DFT results

| formula | space group | system | functional | remark | E<sub>vac</sub> − E<sub>F</sub> [eV] |
|---|---|---|---|---|---|
| Ni-In compound NiIn<sub>2</sub> | I4/mcm | (101) facet, 8.4 Å thick layer | PBEsol | - | 4.13 |
| Fe-Co-Al compound Fe<sub>2</sub>CoAl | P4/mmm | (110) facet, 3.9 Å thick layer | PBEsol | - | 4.64 |
| Au-Cu-Sn compound AuCuSn<sub>2</sub> | P-3m1 | (10-10) facet, 11.2 Å thick layer | PBE | - | 4.30 |
| Mg2ZnPd | Fm-3m | (110) surface, 9.1 Å film | r2SCAN | - | 3.88 |
| CoNiGeSi | Pmn21 | (010) surface, 10.6 Å film | PBE | - | 4.69 |
| tantalum vanadium carbide (Ta<sub>2</sub>VC<sub>3</sub>) | Immm | (001) facet, 4.7 Å thick layer | r2SCAN | - | 4.17 |
| Ni-Fe compound Ni<sub>3</sub>Fe | I4/mmm | (100) facet, 5.3 Å thick layer | PBE | - | 4.71 |
| Ta3Cu | Pm-3m | (111) surface, 4.6 Å film | r2SCAN | - | 4.58 |
| orthorhombic PdSi | - | (010) facet, 5.2 Å thick layer | PBE | - | 4.58 |
| strontium silver oxide (Sr<sub>2</sub>AgO<sub>4</sub>) | I4/mmm | (001) facet, 12.5 Å thick layer | LDA | - | 4.46 |
| GaBNSb | P3m1 | (11-20) surface, 8.6 Å film | PBE | doubtful | 4.18 |
| tungsten molybdenum carbide (WMo<sub>2</sub>C<sub>3</sub>) | Cm | (010) facet, 7.2 Å thick layer | PBEsol | - | 4.45 |